First-principles data

| crystal | space group | case | method | calculated electronic band gap [eV] |
|---|---|---|---|---|
| monoclinic NbMn₂Te₆ | C2/m, monoclinic | +1.6% biaxial strain in (010), no Poisson relaxation | HSEsol | 0.0 |